Calculated properties

| formula | symmetry | system | functional | result |
|---|---|---|---|---|
| half-Heusler TiNiSn | - | (001) biaxial strain, ε = +2.25% | rev-vdW-DF2 | E(ε) − E(0) 12.81 meV per atom; average in-plane normal stress (+ tensile, − compressive) 5.004 GPa |
| orthorhombic scandium indium aluminum nitride (Sc3InAlN5) | Imm2, No. 44 | (001) biaxial strain, ε = +0.75% | DFT-PBE | E(ε) − E(0) 1.600 meV per atom; average in-plane normal stress (+ tensile, − compressive) 3.210 GPa |
| wurtzite CuCl | - | +2% uniaxial deformation along [1-100] | DFT-PBE | E(ε) − E(0) 0.645 meV per atom; uniaxial normal stress (compression negative) 0.612 GPa |
| hexagonal diamond Si | P63/mmc | +0.5% biaxial strain in the (10-10) plane | DFT (LDA) | E(ε) − E(0) 0.674 meV per atom; average in-plane normal stress (+ tensile, − compressive) 1.101 GPa |